First-principles data

[r²SCAN on HSE06 geometries] wurtzite gallium nitride (space group P63mc, #186), Mn incorporated on the Ga sublattice complexed with interstitial Be (Mn_{Ga}–Be_{i}), charge +2, spin 2, about Cs symmetry, nucleus: Ga with 4 N at 1.94 to 1.98 Å, 3.15 Å from the atom with the most spin, mean of 2 alike (remark: the isotropic part lacks core polarization; in a test radical the isotropic part was over 25% off the all-electron value): isotropic ⁶⁹Ga hyperfine coupling a = 11.0 MHz, axial ⁶⁹Ga hyperfine coupling b (A∥ = a + 2b) = 0.59 MHz